Computed values

Formula; System; Theory; Remark; Result
amorphous SiO2 surface bearing 4.1 OH groups per nm²; "reaction O-H* + Ru(EtCp)2 → O-Ru(EtCp)* + EtCpH (Ru(EtCp)2 = bis(ethylcyclopentadienyl)ruthenium) at a full inhibitor layer of bis(dimethylamino)dimethylsilane (bound by SiMe2(NMe2)2 + H* → SiC4H12N* + C2H7N; 2.1 per nm²), less one molecule per cell,, 1.45 nm² cell, gas at 10 Pa"; transition-state theory on optB88-vdW//r2SCAN+rVV10; "not checked against measurements; one patch of a glass that a learned potential made; the reference layer relaxed to a lower form; the slab has a lower form; with estimated vibrations"; "Arrhenius parameter E_a for the rate constant from the adsorbed state at 250 °C 2.10 eV; base-10 logarithm of the unimolecular rate constant from the adsorbed state in s⁻¹ at 250 °C -9.2; base-10 logarithm of the reverse rate coefficient in s⁻¹ at 250 °C 6.8; E_a for desorption of the gaseous product (Arrhenius, 250 °C) 1.52 eV; log10 of the rate coefficient for desorption of the gaseous product in s⁻¹ at 250 °C 3.1; log10 γ (γ = reaction probability per collision) at 250 °C -19.7"
bare Ru(0001); "reaction BuNH2 → C4H10N* + H* (by C-H scission; BuNH2 = butylamine), 1.01 nm² cell, gas at 10 Pa"; transition-state theory on optB88-vdW//r2SCAN+rVV10; r2SCAN+rVV10 missed its lab check on sticking probabilities; "Arrhenius parameter E_a for the rate constant from the adsorbed state at 250 °C 0.59 eV; base-10 logarithm of the unimolecular rate constant from the adsorbed state in s⁻¹ at 250 °C 7.1; base-10 logarithm of the reverse rate coefficient in s⁻¹ at 250 °C 6.6; log10 γ (γ = reaction probability per collision) at 250 °C 0.0"